At the HSE level, the (110) face of LaLu2AlO6 (Pmn2_1) (9.3 Å film) shows an ionization potential (IP) of 5.1 eV.

According to GGA-PBEsol, the (100) surface of Mg2HgZnS4 (I-42m) (5.7 Å film) has a calculated band-gap energy of 2.1 eV.

According to vdW-DF-C09, the (010) face of ZrMnGe (Pnma) (5.6 Å film) has an electronic density of states near the Fermi level (within about 0.2 eV) of 0.957 states/eV per atom, a spin polarization near EF of -2.61 % and a maximum atom-resolved spin moment of 3.384 μB.

According to PET-OMat-S (machine-learned potential), the (010) face of Ti2Se3 (P2_1/m) (3.5 Å film) has a surface formation energy of 0.4 J/m².

Experimentally, bulk CuSe2Cl (P21/c) has an optical gap of 1.6 eV (single crystal, 298 K, spectral reflectance). At the DFT-LDA level, a sheet of CuSe2Cl (P21/c) (5 layers) shows a calculated min. direct gap of 0.707 eV.

According to DFT-LDA, the (010) face of bismuth sesquioxide (Pbcn) (7.8 Å film) has an ionization potential (IP) of 5.1 eV.

According to GGA-PBEsol, PdAuBi6 (R-3) has a compression modulus of 69 GPa.

At the HSE level, the (110) surface of Zr5RuCo4 (P4/mmm) (4.5 Å film) (remark: doubtful) shows a spin polarization near EF of -25.37 %.

At the GGA-PBEsol level, the (101) surface of HfTi2Si2 (P4/mbm) (7.5 Å film) shows an electronic density of states near the Fermi level (within about 0.2 eV) of 0.933 states/eV per atom.

According to WC, Ni8P (I4/mmm) has a magnetic moment per atom of 0.3 μ_B/atom.

At the r²SCAN level, a neutral Ti-on-Sn antisite in Ti2Sn (I4/mmm) (27-atom cell, Sn-rich) shows an E_f of 1.3 eV.

At the rVV10 level, a substitutional Ti impurity at the vanadium site (site 1 of 2) in VSb2Se4 (P-1) (1 in 4) shows an energy of substitution of -0.6 eV.

At the rMS-RPBEl level, a substitutional Pb impurity at the Si site in Y2Pt4Ga3Si (P-4m2) (1 in 4) shows an electronic density of states near the Fermi level (within about 0.4 eV) of 0.452 states/eV per atom.

At the vdW-DF3-opt2 level, the (010) surface of Ca2ZnO3 (Immm) (14.0 Å film) shows an electron affinity χ of 2.2 eV.

At the HSE level, a substitutional P impurity at the As site in Sc3AsS2 (P-3m1) (1 in 4) shows an electronic density of states near the Fermi level (within about 0.4 eV) of 0.353 states/eV per atom.

At the r²SCAN level, a (010) film of PdZn5 (about 12 Å thick, with Cd for the outermost Zn) shows an electronic density of states near the Fermi level (within about 0.2 eV) of 0.269 states/eV per atom.